bare tetragonal SrTiO3(001), TiO2-ended, ordered monolayer of the amine C10H6F17N (R-NH2 → RNH2*, R = 1H,1H,2H,2H-perfluorodecyl), grafting density 3.3 molecules/nm², 1 per simulation cell; optB88-vdW on rev-vdW-DF2 geometries (remark: not checked against measurements); reaction energy per molecule relative to the uncoated surface and gas-phase molecules (negative = favorable): -2.37 eV
bare Rh(111) substrate, ordered monolayer of the carboxylic acid C13H10O2 (R-COOH → RCOO* + ½ H2, R = biphenyl-4-yl), grafting density 3.22 molecules/nm², 1 per simulation cell; rev-vdW-DF2 (remark: not checked against measurements); reaction energy per molecule relative to the uncoated surface and gas-phase molecules (negative = favorable): -1.35 eV; reaction energy per unit area relative to the uncoated surface and gas-phase molecules (negative = favorable): -4.3 eV/nm²; substrate workfunction (WF) before SAM deposition: 5.46 eV